Computed values

With PBE, we obtain for Sn$_4$SeTe$_3$ [#123] a bulk elastic modulus of 43 GPa.
Calculations on VNb$_2$TaC$_4$ [#160] with MACE-MPA-0 (machine-learned potential) yield a bulk elastic modulus of 321 GPa.